- Al6CsO2N5(001) (I-42m): r2SCAN+rVV10 surface energy 0.1 J/m^2
- AgBaNaSiO4 (P-421m): HSE06 theoretical E_gap 3.5 eV
- Na3VO4 (trisodium vanadate) (Pnma), (210) surface plane: r2SCAN ionization potential 5.0 eV
- HfGe2MoTe3O2F16 (P1): r2SCAN+rVV10 density 4.75 g/cm³, E_hull (compound itself excluded from the hull) 40 meV atom⁻¹, atomization energy per atom 4.47 eV/atom
- Zn2Ti2N (P-3m1): r2SCAN formation energy -0.9 eV/atom
- N2H8ThW6S20Br8Cl6(001) (P-1): band alignment (HSE06, as a correction to r2SCAN+rVV10) band-edge margin for hydrogen production at pH 7 with the HSE06 hybrid functional 1.75 eV, OER driving force of photogenerated holes at pH 7 from HSE06 0.05 eV, lower of the HER and OER driving forces at pH 7 for the most stable facet (HSE06) 0.05 eV
- AlCuF6(01-12) (R-3): HSE06, as a correction to r2SCAN+rVV10 IP (HSE06) 12.45 eV, electron affinity χ of the lowest-energy surface calculated with HSE06 8.59 eV
- BiSn16Zn16As8P23 (P2): r2SCANh volume 23 Å^3/atom
- andalusite (Al2SiO5): r2SCAN magnetization M 0.0 Bohr magnetons per atom
- BaSr7Si4Se6 (P21/m): r2SCAN magnetization M 0.0 Bohr magnetons per atom
- ReCu2Cl6 (P21/c): HSE06 theoretical direct band gap 2.23 eV, theoretical Eg (with SOC) 2.11 eV
- AlCu17P9(010) (Pmm2): r2SCAN surface energy 0.9 J/m^2